GaAlO3 in R3c by PBEsol (remark: doubtful: it includes the strain energy of another functional's geometry) => ΔE vs. R32 order -6.203 meV per atom
ScLuO3 (scandium lutetium oxide) in R3 by RPBE (remark: doubtful: it includes the strain energy of another functional's geometry) => ΔE vs. R32 order -10.33 meV per atom